First-principles data

crystal; space group; case; method; remark; result
SiO2 on (001) silicon; -; "Si atom (bonded to 3 O at 1.58 to 1.59 Å and 1 F at 1.68 Å; bonded to the added F; 1.4 Å into the amorphous SiO2 from the interface) at a regular Si-Si bond with added F (charge +1; 0.2 Å into the amorphous SiO2 from the interface) in a stack"; HSE06 ΔSCF; "atoms' shifts narrowly missed their lab check; one small model of the interface; the frozen core made Si's shifts 12% too large in test molecules; includes this model's interface dipole"; Si 2p core-level shift relative to the mean binding energy inside defect-free Si 5.53 eV
orthorhombic HfO2(100)/amorphous SiO2 stack; -; "Si atom (bonded to 4 O at 1.60 to 1.65 Å; 3.1 Å from the defect's centre; 1.7 Å into the amorphous SiO2 from the interface) at interstitial H (charge -1; 1.1 Å into the orthorhombic HfO2 from the interface) in a stack"; PBEsol ΔSCF on HSE06 geometries; "atoms' shifts narrowly missed their lab check; one small model of the interface; the frozen core made Si's shifts 12% too large in test molecules"; "ΔE_B(Si 2p) referenced to the average line position inside the a-SiO2 layer without the defect -1.05 eV; initial-state component of the Si 2p binding-energy shift, referenced to the average peak position inside the pristine a-SiO2 -0.59 eV; final-state shift ΔE_FS(Si 2p) vs. the mean line inside a-SiO2 without the defect -0.46 eV"
HfO2-on-SiO2 dielectric stack on the (001) surface of silicon; -; "Si atom (bonded to 1 O at 1.61 Å and 3 Si at 2.32 to 2.33 Å; bonded to the added O; 5.6 Å into the Si from the Si/SiO2 interface at the channel's upper face) at interstitial O (charge 0; 6.5 Å into the Si from the Si/SiO2 interface at the channel's upper face) in a stack"; HSE06 ΔSCF; "atoms' shifts narrowly missed their lab check; one small model of the interface; the frozen core made Si's shifts 12% too large in test molecules"; Si 2p core-level shift relative to the mean binding energy inside defect-free Si 0.55 eV
4H-SiC; P6_3mc; Re-on-Si substitution (Re_Si), 4H polytype, charge -1, on the Si site with 4 C at 1.89 to 1.90 Å, atom: Si with 4 C at 1.83 to 1.89 Å, 3.1 Å from the defect; HSE06 ΔSCF on r2SCAN geometries; "such values missed their lab check; the frozen core may make Si's shifts 10 to 20% too large"; "Si 2p binding energy shift with respect to the corresponding site in the pristine bulk -0.61 eV; Si 2p BE shift referenced to the mean over Si sites in the pristine host -0.63 eV"